DFT results

DFT-HSE06 predicts that Mg on Hf's site near the interface of monoclinic HfO2(001) on amorphous SiO2 (1.2 Å into the monoclinic HfO2 from interface 2, at a site bonded to 7 O) (remark: one site in one model) has a net spin moment (charge state +2) of 0.00 μB, a length of the Mg atom's shortest bond, to O (charge state +2) of 1.997 Å and an intrinsic atomic orbital (IAO) charge of the Mg atom (charge state +2) of 1.65 e.
DFT-HSE06 gives a V_O–2H complex near the interface of SiO$_2$ on the polar GaN faces (2.5 Å into the amorphous SiO2 from interface 1, the Ga face, (0001), of GaN against SiO2) (remark: one site in one model; the passivant doesn't stay bonded at the defect; the defect moves or rebonds away from this site) a net spin moment (charge state +4) of 0.00 μB.
RPBE-D3(0) on r²SCAN+rVV10 geometries gives one O atom on free-standing graphene with a single C vacancy whose 3 rim atoms are replaced by N (where it lands) a net spin moment of 1 μB.
DFT-HSE06 predicts that interstitial O near the interface of amorphous Al2O3 on amorphous In3GaZn2O8 (1.5 Å into the amorphous Al2O3 from interface 2, bonded to 2 O at charge +2, bonded to 2 Al + 1 Ga at charge -2) (remark: one site in one model; the defect moves or rebonds away from this site; its depth differs with its charge) has a net spin moment (charge state -2) of 0.00 μB, a length of the O atom's shortest bond, to Al (charge state -2) of 1.740 Å and an intrinsic atomic orbital (IAO) charge of the O atom (charge state -2) of -0.86 e.
DFT-HSE06 gives the C interstitial near the SiO$_2$/4H-SiC(11-20) interface (0.7 Å into the 4H-SiC from interface 2, bonded to 1 C + 3 Si at charge +2, bonded to 1 C + 3 Si at charge -2) (remark: one site in one model; its depth differs with its charge) a net spin moment (charge state +2) of 0.00 μB, a length of the C atom's shortest bond, to C (charge state +2) of 1.403 Å and an intrinsic atomic orbital (IAO) charge of the C atom (charge state +2) of -0.69 e.
DFT-HSE06 predicts that interstitial H near the a-La$_2$O$_3$/a-HfO$_2$ interface (6.3 Å into the amorphous La2O3 from interface 2, bonded to 1 O at charge +1, bonded to 4 La at charge -1) (remark: one site in one model) has a net spin moment (charge state +1) of 0.00 μB, a length of the H atom's shortest bond, to O (charge state +1) of 0.967 Å and an intrinsic atomic orbital (IAO) charge of the H atom (charge state +1) of 0.35 e.
DFT-HSE06 predicts that a gallium dangling bond back-bonded to three N atoms with an O atom added, near the interface of Si$_3$N$_4$ on the polar faces of GaN (0.6 Å into the GaN from interface 1, the Ga face, (0001), of GaN against Si3N4) (remark: one site in one model; the passivant also bonds to other atoms; the defect moves or rebonds away from this site) has a net spin moment (charge state 0) of 1 μB, a length of the O atom's shortest bond, to Si (charge state 0) of 1.610 Å, an intrinsic atomic orbital (IAO) charge of the O atom (charge state 0) of -0.88 e and a largest Hirshfeld spin of one atom, on N (charge state 0) of 0.39 μB.
HSE06+D3(BJ) predicts that a near-interface W vacancy in the hBN/1L WSe$_2$ heterostructure (3.2 Å into the monolayer WSe2 from interface 2, at a site bonded to 6 Se) (remark: one site in one model; the carrier is trapped on other atoms nearby) has a net spin moment (charge state -2) of 2 μB, a shortest distance across the vacancy, Se-Se (charge state -2) of 3.23 Å and a largest Hirshfeld spin of one atom, on W (charge state -2) of 0.38 μB.
DFT-HSE06 gives Zn substituting for Hf near the a-HfO$_2$/a-InGa$_3$Zn$_2$O$_8$ interface (1.0 Å into the amorphous HfO2 from interface 1, at a site bonded to 5 O) (remark: one site in one model) a net spin moment (charge state -1) of 1 μB, a length of the Zn atom's shortest bond, to O (charge state -1) of 1.939 Å, an intrinsic atomic orbital (IAO) charge of the Zn atom (charge state -1) of 1.54 e and a largest Hirshfeld spin of one atom, on O (charge state -1) of 0.49 μB.
DFT-HSE06 predicts that Se_N at a two-Si-backed N dangling-bond site near the interface of Si$_3$N$_4$ with the polar faces of Al$_{0.25}$Ga$_{0.75}$N (3.3 Å into the amorphous Si3N4 from interface 1, the metal face, (0001), of Al0.25Ga0.75N against Si3N4) (remark: one site in one model) has a net spin moment (charge state +1) of 1 μB, a length of the Se atom's shortest bond, to Si (charge state +1) of 2.225 Å, an intrinsic atomic orbital (IAO) charge of the Se atom (charge state +1) of -0.30 e and a largest Hirshfeld spin of one atom, on N (charge state +1) of 0.42 μB.
DFT-HSE06 predicts that Ga on Si's site near the interface of amorphous SiO2 on amorphous InGaZnO4 (model 2) (0.6 Å into the amorphous SiO2 from interface 1, at a site bonded to 4 O) (remark: one site in one model) has a net spin moment (charge state -1) of 0.00 μB, a length of the Ga atom's shortest bond, to O (charge state -1) of 1.826 Å and an intrinsic atomic orbital (IAO) charge of the Ga atom (charge state -1) of 1.11 e.
DFT-HSE06 gives a Ge vacancy with added H near the interface of pseudomorphic Si0.5Ge0.5 on Si(001) (3.5 Å into the Si0.5Ge0.5 from interface 1) (remark: one site in one model) a net spin moment (charge state +1) of 0.00 μB, a length of the H atom's shortest bond, to Si (charge state +1) of 1.489 Å and an intrinsic atomic orbital (IAO) charge of the H atom (charge state +1) of -0.09 e.
DFT-HSE06 predicts that a Ge dangling bond (backed by three Si) with added OH near the interface of SiO2 on relaxed Si0.75Ge0.25(001) (0.6 Å into the Si0.75Ge0.25 from interface 2) (remark: one site in one model; the passivant doesn't stay bonded at the defect; the defect moves or rebonds away from this site; its rebonding leaves an atom further out short of a bond; its depth differs with its charge) has a net spin moment (charge state -1) of 1 μB and a largest Hirshfeld spin of one atom, on Ge (charge state -1) of 0.48 μB.
RPBE-D3(0) on r²SCAN+rVV10 geometries gives one Ne atom on free-standing graphene with a single C vacancy (at the transition state for passing through) (remark: a lower path may be missing) a net spin moment of 0.00 μB, a size of the largest atomic moment that opposes the main one (in its PAW sphere) of 0.42 μB and a size of the largest atomic moment (in its PAW sphere) of 0.42 μB.
DFT-HSE06 gives an As vacancy near the interface of HfO2 on In-terminated InAs(001) (5.0 Å into the InAs from interface 1, the upper cation-terminated (001) face of InAs against HfO2, at a site bonded to 4 In) (remark: one site in one model) a net spin moment (charge state +3) of 0.00 μB and a shortest distance across the vacancy, In-In (charge state +3) of 5.13 Å.
DFT-HSE06 predicts that an O vacancy with added S near the interface of amorphous Al$_2$O$_3$ on β-Ga$_2$O$_3$(-201) (1.1 Å into the amorphous Al2O3 from interface 1) (remark: one site in one model) has a net spin moment (charge state 0) of 0.00 μB, a length of the S atom's shortest bond, to Al (charge state 0) of 2.160 Å and an intrinsic atomic orbital (IAO) charge of the S atom (charge state 0) of -0.38 e.
DFT-HSE06 predicts that interstitial C near the a-HfO$_2$/a-InGaZn$_4$O$_7$ interface (4.5 Å into the amorphous InGaZn4O7 from interface 2, bonded to 3 O at charge +4, bonded to 1 Ga + 2 O at charge +2) (remark: one site in one model; the defect moves or rebonds away from this site) has a net spin moment (charge state +3) of 1 μB, a length of the C atom's shortest bond, to O (charge state +3) of 1.258 Å, an intrinsic atomic orbital (IAO) charge of the C atom (charge state +3) of 0.73 e and a largest Hirshfeld spin of one atom, on Ga (charge state +3) of 0.46 μB.
DFT-HSE06 predicts that B on Si's site with added H near the interface of SiO2 on Si(001) (model 2) (0.6 Å into the amorphous SiO2 from interface 1) (remark: one site in one model) has a net spin moment (charge state +1) of 1 μB and a largest Hirshfeld spin of one atom, on Si (charge state +1) of 0.50 μB.
DFT-HSE06 predicts that an O-vacancy–2H complex near the interface of an Al$_2$O$_3$ overlayer on GaN(0001) (2.7 Å into the amorphous Al2O3 from interface 1, the Ga face, (0001), of GaN against Al2O3) (remark: one site in one model) has a net spin moment (charge state +2) of 0.00 μB.